DFT results

formula; case; theory; remark; result
antipolar Pbca Hf0.5Zr0.5O2 (100) slab in vacuum (6 cation layers); indexing cell: 10.0 × 5.2 × 5.1 Å, cation order: alternating Hf/Zr planes, HCl coverage: 1 per 27 Å² cell on each face; r²SCAN on r²SCAN+rVV10 geometries; "not checked against measurements; the bare film is only metastable"; average adsorption energy E_ads per HCl molecule, referenced to the clean slab (negative if favourable) -2.012 eV
freestanding nanosheet of polar Pmn2_1-phase HfO2 with (011) faces and 5 cation layers; indexed on a 3.4 × 5.1 × 3.8 Å cell, with 1 × (OH⁻ added on the positive face and H⁺ added on the negative face) per 43 Å² cell, faces named by its polarization as cut; r²SCAN on r²SCAN+rVV10 geometries; "not checked against measurements; the film left that phase as it relaxed, and what it became depends on the search; rough, as the bare film leaves this phase"; ΔE per surface charge pair added by H2O uptake, vs. the bare slab (negative if favorable) 0.018 eV
isolated slab with 8 metal-atom layers built from bulk ferroelectric Pca21 ZrO2 in the (101) orientation; P along c, 1 Cl⁻ added to the P+ surface and 1 H⁺ to the P− surface per 37 Å²; LDA on r²SCAN+rVV10 geometries; "not checked against measurements; the bare film is only metastable"; ΔE per surface charge pair added by HCl uptake, vs. the bare slab (negative if favorable) -3.683 eV